DFT results

formula & space group & system & method & electronic density of states near the Fermi level (within about 0.2 eV) [states/eV per atom] \\
\hline
Zr3Ir2Cu & Cmmm & -4.5% uniaxial strain along [001] & DFT-LDA & 0.756 \\